We ran DFT-HSE06 on the (100) surface of Y2IrSi2 (P4/mbm) (9.7 Å film) and found that its computed energy band gap is 0.00 eV.

When HfTi2Mo9 (Immm) is calculated with DFT-r2SCAN, the average volume per atom is 16.0 Å^3/atom.

When YAgAl (P-6m2) is calculated with MACE-MPA-0 (machine-learned potential), the ΔH_f is -0.43 eV/atom.

When the point defect Al_Ta in Ta2O5 (Pmmn) (12.5% Al doping) is calculated with DFT-r2SCAN (remark: doubtful: the moment doesn't fit the electron count, so bands are partly filled on this k-mesh), the cell spin magnetic moment is 1.75 Bohr magnetons and the maximum site-projected spin moment is 0.992 Bohr magnetons.

We ran r²SCAN+D3(BJ)-ATM on the point defect P_V (site 1 of 3) in Ba2V3O9 (P21) (site fraction 1/6) and found that its cell spin magnetic moment is 2 Bohr magnetons and its maximum site-projected spin moment is 0.777 Bohr magnetons.

We ran DFT-r2SCAN on SnCd3SSe3 (Fmm2) and found that its average volume per atom is 23.3 Å^3/atom.

When Pb substituting for Rh in YRhF6 (R-3) (1 in 4) is calculated with SCAN+rVV10, the computed width of the largest electronic gap close to E_F is 1.932 eV and the computed energy separation between the highest filled and lowest empty states is 0.287 eV.

When WMoS3Se (C2/m) is calculated with rVV10, the computed lowest direct band-gap energy E_dir is 1.365 eV.

We ran DFT-PBEsol on the (11-20) surface of Sr2SbBr (R-3m) (9.5 Å film) and found that its surface energy σ is 0.57 J m-2.

When ScCuIn (P63/mmc) is calculated with DFT-PBEsol, the incompressibility is 90 GPa.

When the (010) surface of Cs4RuO4 (C2/m) (6.6 Å film) is calculated with DFT-PBEsol, the magnetic moment is 0.22 μ_B/atom.

When Ti8Si2C3N (Cm) is calculated with PET-OMAD-S (machine-learned potential), the Hill shear modulus is 108.3 GPa, the Young's modulus (Voigt–Reuss–Hill average) is 270.2 GPa, the largest normal-mode wavenumber at the simulation cell's Brillouin-zone center is 629.7 cm-1, the formation energy referenced to the Cmcm phases of Ti4SiN2 and Ti4SiC2 is -6.296 meV atom⁻¹, the VRH Poisson's ratio is 0.248 and the longitudinal sound speed in the polycrystalline material is 8.259 km/s.

When ScIrGa(100) surface (Pnma) (d_slab = 12.6 Å) is calculated with PET-MAD-S 1.6 (machine-learned potential), the surface energy σ is 1.69 J m-2.

When K2MgCoH6(11-20) surface (P-3m1) (d_slab = 11.5 Å) is calculated with DFT-HSE06, the work function φ is 2.61 eV.

When MnCo2Pb (Fm-3m) is calculated with WC, the N(E) within ~0.4 eV of E_F is 0.510 states/eV per atom, the spin polarization P close to the Fermi level is 34.64 %, the maximum site-projected spin moment is 3.118 Bohr magnetons, the magneto-crystalline anisotropy energy per atom (positive values indicate an easy axis) is 0.000 meV atom⁻¹, the E_MCA/V (easy axis positive) is 0.000 MJ/m³ and the local orbital moment on the most magnetic species is 0.037 Bohr magnetons.

When SnPt2STe4Se (Cm) is calculated with DFT-PBEsol, the Debye temperature Θ_D from the average sound velocity is 194.9 K.

We ran PET-OMat-S (machine-learned potential) on DyTi2In3Ga (Fmm2) and found that its Hill shear modulus is 41.47 GPa, its Young's modulus (Voigt–Reuss–Hill average) is 105.4 GPa, its largest normal-mode wavenumber at the simulation cell's Brillouin-zone center is 248.5 cm-1, its formation energy referenced to the I4/mmm phases of DyTi2Ga4 and DyTi2In4 is 19.28 meV atom⁻¹, its VRH Poisson's ratio is 0.271 and its longitudinal sound speed in the polycrystalline material is 4.163 km/s.

We ran DFT-PBEsol on TiVGe(100) surface (Pnma) (d_slab = 9.9 Å) (remark: doubtful: the cells may be in different spin or electronic states, so their differences needn't come from the stated change) and found that its work function φ is 3.35 eV.

When Ru5Rh (R32) is calculated with DFT-r2SCAN, the average volume per atom is 13.5 Å^3/atom.

When the neutral point defect C_Ni in Y2NiCuC (P4/mmm) (cell size N_atoms = 30) is calculated with AM05, the N(E) within ~0.4 eV of E_F is 0.658 states/eV per atom.

We ran DFT-PBEsol on the point defect Mg_Al in RuAl2 (I4/mmm) (site fraction 1/18) and found that its energy of substitution is 1.04 eV.

When the neutral point defect V_Sc in ScInGaN3 (C2/m) (cell size N_atoms = 24) is calculated with DFT-HSE06, the computed width of the largest electronic gap close to E_F is 1.172 eV, the computed energy separation between the highest filled and lowest empty states is 0.000 eV, the cell spin magnetic moment is 3 Bohr magnetons and the maximum site-projected spin moment is 0.635 Bohr magnetons.

When ZrAuIn (P-62m) is calculated with PET-OMat-S (machine-learned potential), the ΔH_f is -0.43 eV/atom.

We ran HSE12s on Nb2WSi2(100) surface (P4/mbm) (d_slab = 9.8 Å) and found that its computed energy band gap is 0.00 eV.